With ωB97X-D3(BJ), we obtain for the protonolysis reaction BCl$_{3}$(g) + PH$_{3}$(g) → BCl$_{2}$PH$_{2}$(g) + HCl(g) a B-Cl distance (reacting bond in the first reactant) of 1.74 Å, a B-Cl Mayer bond order (reacting bond in the first reactant) of 1.33, a Hirshfeld charge on the B in the first reactant of 0.16 e, a H-P distance (reacting bond in the second reactant) of 1.42 Å and a H-P Mayer bond order (reacting bond in the second reactant) of 0.98.